First-principles data

Task: estimate the AM05 result for BaSrZr2O6 (space group I-42m).
Answer: average electron effective mass 0.69 m_e

Q: What does r²SCAN give for NaInGeO4 (space group I-4, #82)?
A: The average electron effective mass is 0.41 m_e.

Q: What does WC give for Ca2MgS3 (space group P-3m1)?
A: The average electron effective mass is 0.43 m_e.

Q: What does GGA-PBEsol give for KTiF5 (space group Immm, #71) (remark: doubtful)?
A: The average electron effective mass is 3.89 m_e.

Task: estimate the MS0 result for Na2AlF5 (space group P4/mmm).
Answer: average electron effective mass 0.60 m_e

Task: estimate the DFT-LDA result for Pb3Cl3IBr2 (space group R3, #146).
Answer: average electron effective mass 0.39 m_e

Task: estimate the r²SCAN result for ordered Cd0.25Hg0.25Zn0.5Te0.75Se0.25 (space group Cm, #8).
Answer: average electron effective mass 0.07 m_e

Q: What does GGA-PBEsol give for MgBeZn2O4 (space group I-42m, #121)?
A: The average electron effective mass is 0.29 m_e.

Task: estimate the r²SCAN result for Ca2SnSe4 (space group Pbam, #55).
Answer: average electron effective mass 0.30 m_e

Q: What does LMBJ give for CaY2SnO6 (space group R3)?
A: The average electron effective mass is 0.74 m_e.

Q: What does DFT-LDA give for Ba2SbAsO6 (space group Fm-3m)?
A: The average electron effective mass is 0.25 m_e.

Task: estimate the r²SCAN result for ZnCdGeSe4 (space group I-4, #82).
Answer: average electron effective mass 0.20 m_e